Calculated properties

gaseous RuH4F; ωB97X-D3(BJ); dipole moment: 1.91 D
MoO2I2 adsorbed on H-precovered Mo(110) with 10.7 H atoms per nm², surface cell area 1.12 nm²; rev-vdW-DF2 (remark: it may split as it lands); work function change on adsorption: 0.25 eV
Pca2₁ ZrO2 with Ge on 3.12% and Ti on 3.12% of the cation sites, at zero stress, one Zr30GeTiO64 SQS realization, spatially uniform switching, roles of polar and spacer layers exchanged; DFT-LDA (remark: not checked against measurements); switching barrier: 25.4 meV per formula unit; energy of the reversed state relative to the start, with the dopants left in place: -1.0 meV per formula unit; spontaneous polarization (half the charge switched along c): 52.1 μC/cm²
the aqueous oxidation of the Ge-Si bond of GeH3-SiH3 (a cluster model of SiGe) by H2SO5, 3 further explicit waters, etchant at 1 mol/L, its parts already together, one-step oxidation; ωB97M-V/SMD//B3LYP-D4 (remark: this method missed its lab check); Gibbs energy of the reactant complex relative to the separated reactants (25 °C): 28.7 kJ/mol; Gibbs energy of the transition state relative to the separated reactants (Ge-O forms, Si-O forms, Ge-Si breaks, O-O breaks and 2 H transfers, 25 °C): 131.5 kJ/mol; Gibbs energy of the product complex relative to the separated reactants (25 °C): -426.9 kJ/mol
h-BN, B-site Al, μ_tot(q = -1) = 1 μB, μ_tot(q = -2) = 0 μB; hybrid DFT (HSE06) (remark: one charge is never the lowest (negative U); such barriers missed their lab check, and real ones can be far lower); classical capture barrier from the configuration-coordinate curves (electron capture at charge -1): 0.10 eV; Marcus capture barrier (electron capture at charge -1): 0.10 eV
V_GaH_2 complex near the Al2SiO5/GaN(0001) interface, Al2SiO5/GaN interface 1, gallium-polar (0001) orientation of the GaN, 3.5 Å into the GaN; hybrid DFT (HSE06) (remark: one site in one model; this method missed its lab check); isotropic N-14 hyperfine coupling of the atom with the most spin (charge state +4): 17.3 MHz
uncovered (111) face of CoSi2 with a terminal silicon–cobalt–silicon trilayer, surface Co atom (bonded to 7 Si, and to Hf of the adsorbate; 0.6 Å below the adsorbate-free surface's top heavy atom; one of 3 alike) beside reacted HfI4 (split into HfI3 (on Co and Si) and I (on Co and Si)), adsorbed at an areal density of 0.91/nm²; r²SCAN ΔSCF on r²SCAN+rVV10 geometries (remark: its lab check passed, but had no case like this; its calibration, in a metal, may not carry over; other products may be lower); core-level Co 2p3/2 binding energy (from the Fermi level, calibrated to one measured line): 778.45 eV
V2N (P-31m), N-site Si, lowest-energy inequivalent site; DFT (r2SCAN); Bader charge of Si: -1.12 e; magnetic moment of Si: 0 μB; relaxation volume: 13.3 Å³; shortest Si-V distance: 2.23 Å
amorphous In-Ga-Zn-O (In:Ga:Zn = 3:1:1), O atom (neighbours Ga at 1.82 Å (which has 4 O), Zn at 1.97 Å (4 O), In at 2.11 Å (5 O)), pristine, quenched model 7; LAK ΔSCF on r²SCAN geometries (remark: not checked against measurements; a learned potential made the glass); core-level O 1s binding-energy shift (relative to its element's mean in the defect-free film): 0.20 eV
low quartz (SiO2), complex formed by Si-site Ga and Si-site Ga, charge -1, spin 1/2, about C1 symmetry, nucleus: Ga with 4 O at 1.77 to 1.92 Å, part of the defect, 1.92 Å from the atom with the most spin; r²SCAN on HSE06 geometries (remark: the isotropic part lacks core polarization; in a test radical the isotropic part was over 25% off the all-electron value); isotropic ⁶⁹Ga hyperfine coupling a: -74.3 MHz; axial ⁶⁹Ga hyperfine coupling b (A∥ = a + 2b): -1.86 MHz
InP (P6_3mc), wurtzite phase, under uniaxial tensile stress in the [2-1-10] direction; RPBE (remark: the same calculation in r2SCAN missed its lab check); ideal tensile strength (first peak of the true stress): 9.80 GPa
GaN(10-10) slab with a single H adsorbed on every top-layer N and a single NH2 on every top-layer Ga, band of the N-H stretch of hydrogen-bonded NH bonded to Ga and Hf (one mode per cell) at the reacting site after the step N-H* + HfCl4 → N-HfCl3* + HCl, cell area 1.0 nm²; r²SCAN+rVV10 (remark: the product may have lower forms); mean length of the stretching bonds: 1.030 Å; Cartesian force constant between the bond's two atoms (along the bond): 35.8 eV/Å²; hydrogen-bond length from H to N: 2.05 Å